Computed values

r2SCAN predicts that MgSr2Al7 (space group P-4m2) has a room-temperature resistivity of 16.9 μΩ·cm.

PBEsol predicts that orthorhombic Mo3NbCN (space group Imm2) has a room-temperature resistivity of 30.9 μΩ·cm.

r2SCAN predicts that CaMgPd6 (space group P4/mmm) has a room-temperature resistivity of 13.1 μΩ·cm.

r2SCAN predicts that tetragonal ZrHfCN (space group I41md) has a room-temperature resistivity of 12.9 μΩ·cm.